{"formula": "Mn2Co", "sg": "Pnma", "xc": "r²SCAN", "partial DOS of Mn 3d states at E_F per eV and Mn atom": 0.55, "partial DOS of Co 3d states at E_F per eV and Co atom": 0.47}
{"formula": "LaCoPd2Ga4", "sg": "R-3m, #166", "xc": "r²SCAN", "partial DOS of La 5d states at E_F per eV and La atom": 0.68, "partial DOS of La 4f states at E_F per eV and La atom": 0.11, "partial DOS of Co 3d states at E_F per eV and Co atom": 0.67, "partial DOS of Pd 4d states at E_F per eV and Pd atom": 0.19, "partial DOS of Ga 4s states at E_F per eV and Ga atom": 0.032, "partial DOS of Ga 4p states at E_F per eV and Ga atom": 0.27}
{"formula": "V4Al2CN", "sg": "P-3m1, #164", "xc": "r²SCAN", "partial DOS of V 3d states at E_F per eV and V atom": 1.02, "partial DOS of Al 3p states at E_F per eV and Al atom": 0.080, "partial DOS of C 2p states at E_F per eV and C atom": 0.043, "partial DOS of N 2p states at E_F per eV and N atom": 0.060}
{"formula": "Zr3N2", "sg": "P-3m1, #164", "xc": "r²SCAN", "partial DOS of Zr 4d states at E_F per eV and Zr atom": 0.73, "partial DOS of N 2p states at E_F per eV and N atom": 0.095}